Task: estimate the r2SCAN result for MoRuGa6 (Cmmm).
Answer: net magnetic moment μ 0.00 μB per atom

Q: What does r2SCAN give for BaZn2Sn2 (P4/nmm)?
A: The integrated solar absorptance A_sol of an optically flat surface is 42 %, the LSPR quality factor −ε′/ε″ (λ = 532 nm) is 0.00, the R at 532 nm is 57 % and the daylight transmittance at a film thickness of 10 nm is 18 %.

Task: estimate the G₀W₀@r2SCAN (with r2SCAN's spin-orbit coupling added) result for CsAgO2 (Cmcm).
Answer: calculated spin-orbit-corrected G0W0 minimum direct gap 3.60 eV and calculated difference between the direct and fundamental band gaps (G0W0+SOC) 0.22 eV

Q: What does r2SCAN+rVV10 give for BaLuTe2 (R-3m)?
A: The net magnetic moment μ is 0.00 μB per atom.